Computed values

compound & space group & theory & atomic volume [A^3/atom] \\
\hline
WIrTiAl & F-43m & MS2 & 14.8 \\